Computed values

With vdW-DF2, we obtain for NH3 adsorbed on bare Pt(111) (coverage 0.94 per nm², intact) a shortest bond from adsorbate N to surface Pt of 2.21 Å.